DFT results

formula & space group & functional & result & measured \\
\hline
tetragonal O₃PbTi & - & PBE & lattice parameter a 3.837 Å; lattice constant c 4.752 Å; ρ 7.193 g/cm³; average nearest-neighbor distance 1.990 Å; closest interatomic contact involving lead 2.487 Å & a = 3.9, c = 4.14 Å (tetragonal perovskite (E2_1)), density = 7.9 g/cm³ (single crystal) \\
HfNbS₆Zr & P3m1 & PBE+D3(BJ) & lattice parameter a 3.521 Å; lattice constant c 17.17 Å; ρ 4.999 g/cm³; average nearest-neighbor distance 2.520 Å & - \\